Computed values

With TASK on r2SCAN geometries, we obtain for MgZnO2 (Pmc21) with 6.25% of the O sites occupied by F (2.6×10²¹ cm⁻³) (ordered alloy, periodic array of neutral dopants, site beside 2 Mg and 2 Zn, at the undoped r2SCAN lattice, site symmetry m, no spin-orbit coupling) (remark: not checked against measurements; another form is close in energy, and other methods may prefer it) a VBM energy of the doped crystal relative to the pristine VBM, after alignment at the host cores of -0.112 eV, a spectral weight PKm(k) of the valence band edge state of 85 %, a fraction of the valence band edge state on fluorine of 0.1 %, a CBM shift upon doping, with host-core alignment of -0.336 eV, a CBM spectral weight of 98 % and a F contribution to the conduction band minimum of 2.0 %.
With TASK on r2SCAN geometries, we obtain for MgZnO2 (Pmc21) with 6.25% of the Mg sites occupied by Si (1.3×10²¹ cm⁻³) (periodically doped ordered alloy, neutral impurities, r2SCAN cell parameters from before doping, excluding SOC) (remark: not checked against measurements) a VBM energy of the doped crystal relative to the pristine VBM, after alignment at the host cores of -0.060 eV, a spectral weight PKm(k) of the valence band edge state of 87 %, a fraction of the valence band edge state on silicon of 0.1 %, a CBM shift upon doping, with host-core alignment of -0.315 eV, a CBM spectral weight of 96 % and a Si contribution to the conduction band minimum of 1.3 %.
With HSE06 on r2SCAN geometries, we obtain for InGaZnO4 (R3m) containing 1.4×10²¹ cm⁻³ of Ce_Zn defects (11.1% of Zn sites) (crystalline, Ga and Zn in distinct layers, ordered neutral dopants, lattice constants fixed at pristine r2SCAN values, SOC neglected) (remark: not checked against measurements) a VBM energy of the doped crystal relative to the pristine VBM, after alignment at the host cores of -0.173 eV, a spectral weight PKm(k) of the valence band edge state of 73 %, a fraction of the valence band edge state on cerium of 0.4 %, a CBM shift upon doping, with host-core alignment of -0.107 eV, a CBM spectral weight of 91 % and a Ce contribution to the conduction band minimum of 2.7 %.
With TASK on r2SCAN geometries, we obtain for InAlP2 (P-4m2) with Cd on 3.12% of the In sites (3.4×10²⁰ cm⁻³) (ordered alloy, periodic array of neutral dopants, at the undoped r2SCAN lattice, no spin-orbit coupling) (remark: not checked against measurements) a VBM energy of the doped crystal relative to the pristine VBM, after alignment at the host cores of 0.076 eV, a spectral weight PKm(k) of the valence band edge state of 88 %, a fraction of the valence band edge state on cadmium of 3.5 %, a CBM shift upon doping, with host-core alignment of 0.030 eV, a CBM spectral weight of 99 % and a Cd contribution to the conduction band minimum of 0.6 %.
Calculations on InSb (space group F-43m) doped with 9.0×10²⁰ cm⁻³ Cd occupying 6.25% of the In sublattice (neutral dopants in a periodic supercell, lattice constants fixed at the undoped r2SCAN+rVV10 values, without SOC) with LAK on r2SCAN geometries (remark: not checked against measurements) yield a VBM energy of the doped crystal relative to the pristine VBM, after alignment at the host cores of 0.108 eV, a spectral weight PKm(k) of the valence band edge state of 98 %, a fraction of the valence band edge state on cadmium of 2.2 %, a CBM shift upon doping, with host-core alignment of 0.116 eV, a CBM spectral weight of 98 % and a Cd contribution to the conduction band minimum of 2.2 %.
With HSE06 on r2SCAN+rVV10 geometries, we obtain for 2H-MoTe2 (space group P63/mmc) with Sb replacing 2.08% of the Te atoms (5.4×10²⁰ cm⁻³) (bulk layered compound, periodic impurities in the neutral charge state, lattice vectors from r2SCAN+rVV10 before doping, SOC off) (remark: not checked against measurements) a VBM energy of the doped crystal relative to the pristine VBM, after alignment at the host cores of 0.122 eV, a spectral weight PKm(k) of the valence band edge state of 88 %, a fraction of the valence band edge state on antimony of 5.9 %, a CBM shift upon doping, with host-core alignment of 0.023 eV, a CBM spectral weight of 99 % and a Sb contribution to the conduction band minimum of 0.4 %.
Calculations on α-Ga2O3 (R-3c) with H on 4.17% of the O sites (2.6×10²¹ cm⁻³) (periodic array of neutral dopants, at the undoped r2SCAN lattice, no spin-orbit coupling) with TASK on r2SCAN geometries (remark: not checked against measurements; its carriers are neither clearly free nor bound) yield a VBM energy of the doped crystal relative to the pristine VBM, after alignment at the host cores of -0.066 eV, a spectral weight PKm(k) of the valence band edge state of 86 %, a fraction of the valence band edge state on hydrogen of 0.4 %, a CBM shift upon doping, with host-core alignment of 0.265 eV, a CBM spectral weight of 90 % and a H contribution to the conduction band minimum of 2.3 %.
Calculations on 2H-MoSe2 (P63/mmc) with Te on 2.08% of the Se sites (6.7×10²⁰ cm⁻³) (bulk layered crystal, periodic array of neutral dopants, at the undoped r2SCAN+rVV10 lattice, no spin-orbit coupling) with LAK on r2SCAN+rVV10 geometries (remark: not checked against measurements) yield a VBM energy of the doped crystal relative to the pristine VBM, after alignment at the host cores of 0.003 eV, a spectral weight PKm(k) of the valence band edge state of 100 %, a fraction of the valence band edge state on tellurium of 0.6 %, a CBM shift upon doping, with host-core alignment of -0.013 eV, a CBM spectral weight of 96 % and a Te contribution to the conduction band minimum of 1.0 %.
With TASK on r2SCAN geometries, we obtain for GaSb (space group F-43m) doped with 2.7×10²⁰ cm⁻³ Ge occupying 1.56% of the Sb sublattice (neutral dopants in a periodic supercell, lattice constants fixed at the undoped r2SCAN+rVV10 values, without SOC) (remark: not checked against measurements) a VBM energy of the doped crystal relative to the pristine VBM, after alignment at the host cores of 0.032 eV, a spectral weight PKm(k) of the valence band edge state of 99 %, a fraction of the valence band edge state on germanium of 1.3 %, a CBM shift upon doping, with host-core alignment of 0.004 eV, a CBM spectral weight of 100 % and a Ge contribution to the conduction band minimum of 0.8 %.
Calculations on hexagonal GaN (P63mc) in which Sb substitutes for 1.39% of the N (dopant concentration 6.1×10²⁰ cm⁻³) (periodic neutral impurities, r2SCAN lattice of the undoped host, spin-orbit coupling neglected) with DFT-r2SCAN (remark: not checked against measurements) yield a VBM energy of the doped crystal relative to the pristine VBM, after alignment at the host cores of -0.105 eV, a spectral weight PKm(k) of the valence band edge state of 82 %, a fraction of the valence band edge state on antimony of 1.6 %, a CBM shift upon doping, with host-core alignment of 0.028 eV, a CBM spectral weight of 96 % and a Sb contribution to the conduction band minimum of 0.5 %.
Calculations on MgZnO2 (Pmc21) with 12.5% of the Zn sites occupied by Ce (2.6×10²¹ cm⁻³) (periodically doped ordered alloy, neutral impurities, r2SCAN cell parameters from before doping, excluding SOC) with DFT-r2SCAN (remark: not checked against measurements; dopant states pin the Fermi level, so the carrier count is an estimate) yield a VBM energy of the doped crystal relative to the pristine VBM, after alignment at the host cores of -0.130 eV, a spectral weight PKm(k) of the valence band edge state of 85 %, a fraction of the valence band edge state on cerium of 0.3 %, a valence-band-edge spin splitting ΔEv (minority − majority) of 0.003 eV, a CBM shift upon doping, with host-core alignment of 0.088 eV and a CBM spectral weight of 81 %.
With LAK on r2SCAN geometries, we obtain for cubic SrTiO3 (Pm-3m) with Ge on 3.7% of the Ti sites (6.2×10²⁰ cm⁻³) (periodic array of neutral dopants, at the undoped r2SCAN lattice, no spin-orbit coupling) (remark: not checked against measurements) a VBM energy of the doped crystal relative to the pristine VBM, after alignment at the host cores of 0.009 eV, a spectral weight PKm(k) of the valence band edge state of 100 %, a fraction of the valence band edge state on germanium of 0.0 %, a CBM shift upon doping, with host-core alignment of 0.023 eV, a CBM spectral weight of 88 % and a Ge contribution to the conduction band minimum of 0.0 %.
Calculations on bulk AlP (F-43m) in which Be substitutes for 6.25% of the Al (N_Be = 1.5×10²¹ cm⁻³) (periodic neutral impurities, r2SCAN lattice of the undoped host, spin-orbit coupling neglected) with LAK on r2SCAN geometries (remark: not checked against measurements) yield a VBM energy of the doped crystal relative to the pristine VBM, after alignment at the host cores of 0.166 eV, a spectral weight PKm(k) of the valence band edge state of 98 %, a fraction of the valence band edge state on beryllium of 1.8 %, a CBM shift upon doping, with host-core alignment of 0.147 eV, a CBM spectral weight of 100 % and a Be contribution to the conduction band minimum of 1.7 %.
With HSE06 on r2SCAN geometries, we obtain for Sn-substituted Si3Ge (P-4m2, 1.04% of Si atoms replaced, dopant density 3.8×10²⁰ cm⁻³) (ordered alloy, neutral dopant supercell, mm2 site bonded to 2 Si and 2 Ge, cell not relaxed after doping (undoped r2SCAN lattice), no spin-orbit) (remark: not checked against measurements; another form is close in energy, and other methods may prefer it) a VBM energy of the doped crystal relative to the pristine VBM, after alignment at the host cores of 0.021 eV, a spectral weight PKm(k) of the valence band edge state of 98 %, a fraction of the valence band edge state on tin of 2.2 %, a CBM shift upon doping, with host-core alignment of -0.001 eV, a CBM spectral weight of 99 % and a Sn contribution to the conduction band minimum of 0.8 %.
With HSE06 on r2SCAN geometries, we obtain for Zn2SnO4 (P4122) with W on 25% of the Sn sites (3.1×10²¹ cm⁻³) (periodic array of neutral dopants, at the undoped r2SCAN lattice, no spin-orbit coupling) (remark: not checked against measurements) a VBM energy of the doped crystal relative to the pristine VBM, after alignment at the host cores of -0.014 eV, a spectral weight PKm(k) of the valence band edge state of 96 %, a fraction of the valence band edge state on tungsten of 0.3 %, a valence-band-edge spin splitting ΔEv (minority − majority) of 0.029 eV, a CBM shift upon doping, with host-core alignment of 0.271 eV and a CBM spectral weight of 88 %.
With LAK on r2SCAN geometries, we obtain for InSb (space group F-43m) doped with 9.0×10²⁰ cm⁻³ C occupying 6.25% of the In sublattice (neutral dopants in a periodic supercell, lattice constants fixed at the undoped r2SCAN+rVV10 values, without SOC) (remark: not checked against measurements; its carriers are neither clearly free nor bound) a VBM energy of the doped crystal relative to the pristine VBM, after alignment at the host cores of -0.061 eV, a spectral weight PKm(k) of the valence band edge state of 89 %, a fraction of the valence band edge state on carbon of 1.0 % and a valence-band-edge spin splitting ΔEv (minority − majority) of 0.013 eV.
With TASK on r2SCAN geometries, we obtain for InGaZnO4 (R3m) with Sr on 6.25% of the Zn sites (7.7×10²⁰ cm⁻³) (crystal with Ga and Zn in separate layers, periodic array of neutral dopants, at the undoped r2SCAN lattice, site symmetry m, no spin-orbit coupling) (remark: not checked against measurements) a VBM energy of the doped crystal relative to the pristine VBM, after alignment at the host cores of -0.034 eV, a spectral weight PKm(k) of the valence band edge state of 90 %, a fraction of the valence band edge state on strontium of 0.3 %, a CBM shift upon doping, with host-core alignment of 0.049 eV, a CBM spectral weight of 97 % and a Sr contribution to the conduction band minimum of 0.2 %.
Calculations on AlSb (space group F-43m) doped with 5.4×10²⁰ cm⁻³ Ge occupying 3.12% of the Al sublattice (neutral dopants in a periodic supercell, lattice constants fixed at the undoped r2SCAN+rVV10 values, without SOC) with TASK on r2SCAN geometries (remark: not checked against measurements) yield a VBM energy of the doped crystal relative to the pristine VBM, after alignment at the host cores of -0.013 eV, a spectral weight PKm(k) of the valence band edge state of 100 %, a fraction of the valence band edge state on germanium of 0.6 %, a valence-band-edge spin splitting ΔEv (minority − majority) of 0.015 eV, a CBM shift upon doping, with host-core alignment of -0.002 eV and a CBM spectral weight of 90 %.
Calculations on InAlP2 (P-4m2) with Be on 12.5% of the Al sites (1.4×10²¹ cm⁻³) (ordered alloy, periodic array of neutral dopants, at the undoped r2SCAN lattice, no spin-orbit coupling) with HSE06 on r2SCAN geometries (remark: not checked against measurements) yield a VBM energy of the doped crystal relative to the pristine VBM, after alignment at the host cores of 0.175 eV, a spectral weight PKm(k) of the valence band edge state of 99 %, a fraction of the valence band edge state on beryllium of 0.9 %, a CBM shift upon doping, with host-core alignment of 0.120 eV, a CBM spectral weight of 100 % and a Be contribution to the conduction band minimum of 1.4 %.
Calculations on α-Ga2O3:Sn (R-3c) with Sn_Ga on 6.25% of Ga sites, 2.6×10²¹ cm⁻³ (periodic neutral impurities, r2SCAN lattice of the undoped host, spin-orbit coupling neglected) with TASK on r2SCAN geometries (remark: not checked against measurements) yield a VBM energy of the doped crystal relative to the pristine VBM, after alignment at the host cores of -0.098 eV, a spectral weight PKm(k) of the valence band edge state of 98 %, a fraction of the valence band edge state on tin of 0.3 %, a CBM shift upon doping, with host-core alignment of -0.309 eV, a CBM spectral weight of 96 % and a Sn contribution to the conduction band minimum of 8.6 %.
With HSE06 on r2SCAN geometries, we obtain for InP (F-43m) with Ca on 6.25% of the In sites (1.2×10²¹ cm⁻³) (periodic array of neutral dopants, at the undoped r2SCAN+rVV10 lattice, no spin-orbit coupling) (remark: not checked against measurements) a VBM energy of the doped crystal relative to the pristine VBM, after alignment at the host cores of 0.033 eV, a spectral weight PKm(k) of the valence band edge state of 95 %, a fraction of the valence band edge state on calcium of 2.4 %, a CBM shift upon doping, with host-core alignment of 0.184 eV, a CBM spectral weight of 91 % and a Ca contribution to the conduction band minimum of 0.2 %.
With LAK on r2SCAN geometries, we obtain for bulk ZnSe (F-43m) in which N substitutes for 6.25% of the Se (N_N = 1.4×10²¹ cm⁻³) (periodic neutral impurities, r2SCAN lattice of the undoped host, spin-orbit coupling neglected) (remark: not checked against measurements) a VBM energy of the doped crystal relative to the pristine VBM, after alignment at the host cores of 0.043 eV, a spectral weight PKm(k) of the valence band edge state of 92 %, a fraction of the valence band edge state on nitrogen of 5.9 %, a CBM shift upon doping, with host-core alignment of -0.258 eV, a CBM spectral weight of 92 % and a N contribution to the conduction band minimum of 4.7 %.
Calculations on anatase TiO2 (I41/amd) with Ce/(Ce+Ti) = 6.25% (1.8×10²¹ cm⁻³) (periodic neutral impurities, r2SCAN lattice of the undoped host, spin-orbit coupling neglected) with HSE06 on r2SCAN geometries (remark: not checked against measurements) yield a VBM energy of the doped crystal relative to the pristine VBM, after alignment at the host cores of -0.042 eV, a spectral weight PKm(k) of the valence band edge state of 92 %, a fraction of the valence band edge state on cerium of 2.5 %, a CBM shift upon doping, with host-core alignment of 0.022 eV, a CBM spectral weight of 86 % and a Ce contribution to the conduction band minimum of 0.3 %.
With TASK on r2SCAN geometries, we obtain for α-Ga2O3 (R-3c) with Zr on 6.25% of the Ga sites (2.6×10²¹ cm⁻³) (periodic array of neutral dopants, at the undoped r2SCAN lattice, no spin-orbit coupling) (remark: not checked against measurements; dopant states pin the Fermi level, so the carrier count is an estimate) a VBM energy of the doped crystal relative to the pristine VBM, after alignment at the host cores of -0.136 eV, a spectral weight PKm(k) of the valence band edge state of 92 %, a fraction of the valence band edge state on zirconium of 0.2 %, a CBM shift upon doping, with host-core alignment of 0.103 eV, a CBM spectral weight of 93 % and a Zr contribution to the conduction band minimum of 0.8 %.
With HSE06 on r2SCAN geometries, we obtain for ZnO (P63mc) with Mo on 6.25% of the Zn sites (2.6×10²¹ cm⁻³) (periodic array of neutral dopants, at the undoped r2SCAN lattice, site symmetry m, no spin-orbit coupling) (remark: not checked against measurements; another form is close in energy, and other methods may prefer it) a VBM energy of the doped crystal relative to the pristine VBM, after alignment at the host cores of -0.052 eV, a spectral weight PKm(k) of the valence band edge state of 68 % and a fraction of the valence band edge state on molybdenum of 0.3 %.
Calculations on Ge-doped γ-InSe (space group R3m), 2% Ge on the In sublattice, 3.4×10²⁰ cm⁻³ (bulk layered host, neutral dopants in periodic supercell geometry at the site neighboring 3 Se and 1 In (top half of the layer in z), lattice held at undoped r2SCAN+rVV10 values, site sym. 3m, w/o SOC) with TASK on r2SCAN+rVV10 geometries (remark: not checked against measurements; another form is close in energy, and other methods may prefer it) yield a VBM energy of the doped crystal relative to the pristine VBM, after alignment at the host cores of -0.009 eV, a spectral weight PKm(k) of the valence band edge state of 100 %, a fraction of the valence band edge state on germanium of 0.3 % and a valence-band-edge spin splitting ΔEv (minority − majority) of 0.010 eV.
Calculations on diamond-structure Ge (Fd-3m) in which Cd replaces 1.56% of the atoms (N_Cd = 6.8×10²⁰ cm⁻³) (periodic charge-neutral doping, pristine r2SCAN lattice constants, SOC not included, using the L-valley conduction band edge) with HSE06 on r2SCAN geometries (remark: not checked against measurements) yield a VBM energy of the doped crystal relative to the pristine VBM, after alignment at the host cores of 0.326 eV, a spectral weight PKm(k) of the valence band edge state of 79 %, a fraction of the valence band edge state on cadmium of 6.2 %, a CBM shift upon doping, with host-core alignment of 0.069 eV, a CBM spectral weight of 93 % and a Cd contribution to the conduction band minimum of 0.4 %.
Calculations on GaN:Bi (P63mc, [Bi] = 1.2×10²¹ cm⁻³, 2.78% of N sites) (periodic neutral impurities, r2SCAN lattice of the undoped host, spin-orbit coupling neglected) with TASK on r2SCAN geometries (remark: not checked against measurements) yield a VBM energy of the doped crystal relative to the pristine VBM, after alignment at the host cores of -0.149 eV, a spectral weight PKm(k) of the valence band edge state of 79 %, a fraction of the valence band edge state on bismuth of 1.0 %, a CBM shift upon doping, with host-core alignment of -0.008 eV, a CBM spectral weight of 92 % and a Bi contribution to the conduction band minimum of 0.8 %.
Calculations on Zn2SnO4 (P4122) with Hf on 12.5% of the Zn sites (3.1×10²¹ cm⁻³) (periodic array of neutral dopants, site beside 6 O, at the undoped r2SCAN lattice, site symmetry 1, no spin-orbit coupling) with HSE06 on r2SCAN geometries (remark: not checked against measurements; another form is close in energy, and other methods may prefer it) yield a VBM energy of the doped crystal relative to the pristine VBM, after alignment at the host cores of -0.080 eV, a spectral weight PKm(k) of the valence band edge state of 64 % and a fraction of the valence band edge state on hafnium of 0.7 %.
Calculations on Zn2SnO4 (P4122) with Ce on 3.12% of the Zn sites (7.7×10²⁰ cm⁻³) (periodic array of neutral dopants, site beside 4 O, at the undoped r2SCAN lattice, no spin-orbit coupling) with LAK on r2SCAN geometries (remark: not checked against measurements; the relaxation didn't fully converge) yield a VBM energy of the doped crystal relative to the pristine VBM, after alignment at the host cores of -0.035 eV, a spectral weight PKm(k) of the valence band edge state of 97 %, a fraction of the valence band edge state on cerium of 0.1 %, a valence-band-edge spin splitting ΔEv (minority − majority) of 0.000 eV, a CBM shift upon doping, with host-core alignment of 0.045 eV and a CBM spectral weight of 95 %.
With DFT-r2SCAN, we obtain for In2O3:As (Ia-3, [As] = 9.5×10²⁰ cm⁻³, 3.12% of In sites) (neutral dopant in a periodic supercell, site coordinated by 6 O, undoped r2SCAN lattice parameters, site symmetry 1, without SOC) (remark: not checked against measurements; another form is close in energy, and other methods may prefer it) a VBM energy of the doped crystal relative to the pristine VBM, after alignment at the host cores of -0.004 eV, a spectral weight PKm(k) of the valence band edge state of 92 % and a fraction of the valence band edge state on arsenic of 0.1 %.
With DFT-r2SCAN, we obtain for hexagonal ZnO (P63mc) in which Cd substitutes for 1.39% of the Zn (dopant concentration 5.9×10²⁰ cm⁻³) (periodic neutral impurities, r2SCAN lattice of the undoped host, spin-orbit coupling neglected) (remark: not checked against measurements) a VBM energy of the doped crystal relative to the pristine VBM, after alignment at the host cores of 0.008 eV, a spectral weight PKm(k) of the valence band edge state of 99 %, a fraction of the valence band edge state on cadmium of 0.4 %, a CBM shift upon doping, with host-core alignment of -0.015 eV, a CBM spectral weight of 100 % and a Cd contribution to the conduction band minimum of 1.7 %.